Simulation summary

r2SCAN+rVV10 gives the ligand transfer F* + HBr → Br* + HF, which hands Br to a top Ga atom (originally bonded to 5 F) on GaF3(01-12) (5-fold-coordinated site) (periodic surface cell, 2.01 nm² in area) a length of the new Br-Ga bond in the product of 2.65 Å.